Task: estimate the HSE06 result for Sc5Co4Pb [P4/mmm] (remark: doubtful: it relaxed to a cell whose proportions differ from the given one's by over 8%).
Answer: magnetic moment 0.21 μB per atom

Q: What does HSE06 give for Pt4CoNi [P4/nmm] (under +4.5% shear between [110] and [001])?
A: The magnetic moment is 0.74 μB per atom.